DFT results

crystal  symmetry  system  method  remark  result
CuAgInSn intermetallic  No. 156  +3% biaxial strain in the (10-10) plane, other dimensions held  MACE-MPA-0 (machine-learned potential)  -  energy relative to the unstrained structure 12.27 meV per atom; average in-plane stress (σ$_{xx}$ + σ$_{yy}$)/2 (tensile > 0) 2.667 GPa
manganese vanadium oxide MnVO$_4$  No. 65  +2% biaxial strain in the (001) plane  PET-OMat-S (machine-learned potential)  -  energy relative to the unstrained structure 7.408 meV per atom; average in-plane stress (σ$_{xx}$ + σ$_{yy}$)/2 (tensile > 0) 5.760 GPa
orthorhombic Cu$_3$Ge  -  +2.4% shear strain between [001] and [100]  PET-OMat-S (machine-learned potential)  -  energy relative to the unstrained structure 1.013 meV per atom; τ$_{shear}$ 1.072 GPa
Fe4Se3Te  Pmm2  -1% biaxial strain in the (001) plane  SevenNet-l3i5 (machine-learned potential)  -  energy relative to the unstrained structure 0.130 meV per atom; average in-plane stress (σ$_{xx}$ + σ$_{yy}$)/2 (tensile > 0) -0.555 GPa
cesium rubidium zirconium fluoride CsRbZrF$_6$  No. 164  -0.75% uniaxial strain along [1-100]  DFT (r2SCAN)  -  energy relative to the unstrained structure 0.162 meV per atom; σ$_{uniaxial}$ (tensile > 0) -0.246 GPa
face-centered cubic Co  -  +0.5% uniaxial strain along [111]  MEAM (force field)  -  energy relative to the unstrained structure 0.238 meV per atom; σ$_{uniaxial}$ (tensile > 0) 1.378 GPa
Cd$_2$Hg$_3$Se$_2$Te$_3$  No. 44  -1.5% biaxial strain in the (001) plane  Stillinger-Weber (force field)  -  energy relative to the unstrained structure 2.662 meV per atom; average in-plane stress (σ$_{xx}$ + σ$_{yy}$)/2 (tensile > 0) -0.898 GPa
ordered Sc$_{0.8}$In$_{0.2}$N  No. 166  +0.75% uniaxial strain along [11-20]  PET-MAD-S 1.6 (machine-learned potential)  -  energy relative to the unstrained structure 0.738 meV per atom; σ$_{uniaxial}$ (tensile > 0) 2.722 GPa
Co2GeSi  P21  +1.5% shear strain between [001] and [010]  DFT (LDA)  -  energy relative to the unstrained structure 0.889 meV per atom; τ$_{shear}$ 1.719 GPa
Ca$_2$Cl$_2$CuO$_2$  No. 139  +2% biaxial strain in the (001) plane, other dimensions held  PET-OMAD-S (machine-learned potential)  -  energy relative to the unstrained structure 9.061 meV per atom; average in-plane stress (σ$_{xx}$ + σ$_{yy}$)/2 (tensile > 0) 4.415 GPa
GeSc2SeTe3  Imm2  +1.6% uniaxial strain along [010], other dimensions held  DFT-PBE  -  energy relative to the unstrained structure 2.480 meV per atom; σ$_{uniaxial}$ (tensile > 0) 1.699 GPa
BaSrAu10  P6/mmm  +1.6% uniaxial strain along [0001], other dimensions held  PBEsol+D3(BJ)  doubtful: it includes the strain energy of another functional's geometry  energy relative to the unstrained structure 11.42 meV per atom
barium strontium copper oxide BaSrCuO$_3$  No. 44  -2% biaxial strain in the (001) plane  SevenNet-0+D3(BJ) (machine-learned potential)  -  energy relative to the unstrained structure 6.704 meV per atom; average in-plane stress (σ$_{xx}$ + σ$_{yy}$)/2 (tensile > 0) -3.527 GPa
BaSrHfZrO6  Pmmm  +1% uniaxial strain along [001]  DFT-PBEsol  -  energy relative to the unstrained structure 1.015 meV per atom; σ$_{uniaxial}$ (tensile > 0) 2.311 GPa
ordered GaSe$_{0.75}$S$_{0.25}$  No. 156  +1% uniaxial strain along [1-100]  PET-OMat-S+D3(BJ) (machine-learned potential)  -  energy relative to the unstrained structure 0.620 meV per atom; σ$_{uniaxial}$ (tensile > 0) 0.841 GPa
NiCu intermetallic  No. 141  +0.75% biaxial strain in the (001) plane  EAM (force field)  -  energy relative to the unstrained structure 0.535 meV per atom; average in-plane stress (σ$_{xx}$ + σ$_{yy}$)/2 (tensile > 0) 0.973 GPa
Sn2Ge3SiN8  C2/m  +1.6% uniaxial strain along [100]  DFT-PBEsol  -  energy relative to the unstrained structure 3.189 meV per atom; σ$_{uniaxial}$ (tensile > 0) 6.096 GPa
HfMoN2  P-6m2  +1.5% biaxial strain in the (0001) plane, other dimensions held  PET-OMAD-S (machine-learned potential)  -  energy relative to the unstrained structure 9.006 meV per atom; average in-plane stress (σ$_{xx}$ + σ$_{yy}$)/2 (tensile > 0) 8.884 GPa
ordered Sn$_{0.5}$Ge$_{0.5}$O$_2$  No. 65  +2.25% shear strain between [010] and [001]  DFT-PBEsol  -  energy relative to the unstrained structure 1.222 meV per atom; τ$_{shear}$ 1.550 GPa
ordered Cd$_{0.8}$Hg$_{0.2}$S  No. 156  -1.6% uniaxial strain along [0001]  PET-OMAD-S (machine-learned potential)  -  energy relative to the unstrained structure 1.217 meV per atom; σ$_{uniaxial}$ (tensile > 0) -0.990 GPa
lanthanum aluminum iron oxide La$_4$Al$_3$FeO$_{12}$  No. 229  +2.4% biaxial strain in the (001) plane, other dimensions held  SevenNet-0 (machine-learned potential)  -  energy relative to the unstrained structure 16.09 meV per atom; average in-plane stress (σ$_{xx}$ + σ$_{yy}$)/2 (tensile > 0) 9.001 GPa
hexagonal Br$_3$CdCs  -  +2% uniaxial strain along [11-20]  PET-OMAD-S (machine-learned potential)  -  energy relative to the unstrained structure 0.840 meV per atom; σ$_{uniaxial}$ (tensile > 0) 0.384 GPa
TaNbMo2Se8  -  sheet, +1.5% uniaxial strain in its plane, at right angles to a shortest lattice vector, other dimensions held  SevenNet-l3i5 (machine-learned potential)  -  energy relative to the unstrained structure 1.858 meV per atom; σ$_{2D}$ (uniaxial, tensile positive) 1.171 N/m
Ge$_4$Si$_2$Ti$_2$W  No. 5  +1.6% uniaxial strain along [010]  MACE-MPA-0 (machine-learned potential)  -  energy relative to the unstrained structure 2.714 meV per atom; σ$_{uniaxial}$ (tensile > 0) 3.505 GPa
InGa3O6  R3  +1.5% uniaxial strain along [0001], other dimensions held  DFT-PBEsol  -  energy relative to the unstrained structure 1.615 meV per atom; σ$_{uniaxial}$ (tensile > 0) 4.294 GPa
CH  No. 164  +3% shear strain between [11-20] and [1-100]  SevenNet-0+D3(BJ) (machine-learned potential)  -  energy relative to the unstrained structure 2.631 meV per atom; τ$_{shear}$ 4.820 GPa
ordered Hf$_{0.2}$Zr$_{0.8}$O$_2$  No. 87  -0.75% biaxial strain in the (001) plane  PET-OMat-S+D3(BJ) (machine-learned potential)  -  energy relative to the unstrained structure 2.349 meV per atom; average in-plane stress (σ$_{xx}$ + σ$_{yy}$)/2 (tensile > 0) -4.658 GPa
rutile MnO$_2$  -  -2.4% biaxial strain in the (001) plane  PW91  doubtful: it includes the strain energy of another functional's geometry  energy relative to the unstrained structure 32.83 meV per atom
TiBiFe2O6  R3  -0.75% uniaxial strain along [11-20]  PET-OMat-S (machine-learned potential)  -  energy relative to the unstrained structure 0.301 meV per atom; σ$_{uniaxial}$ (tensile > 0) -1.083 GPa
Hf$_2$S$_5$SeZr  No. 156  -1.5% biaxial strain in the (0001) plane  MACE-MPA-0+D3(BJ) (machine-learned potential)  -  energy relative to the unstrained structure 5.466 meV per atom; average in-plane stress (σ$_{xx}$ + σ$_{yy}$)/2 (tensile > 0) -2.704 GPa
coesite (O$_2$Si)  -  +2.25% biaxial strain in the (001) plane  BKS (force field)  -  energy relative to the unstrained structure 8.455 meV per atom; average in-plane stress (σ$_{xx}$ + σ$_{yy}$)/2 (tensile > 0) 5.212 GPa
O$_9$TeW$_2$  No. 65  -3.6% uniaxial strain along [100]  DFT (LDA)  doubtful: it includes the strain energy of another functional's geometry  energy relative to the unstrained structure 1.776 meV per atom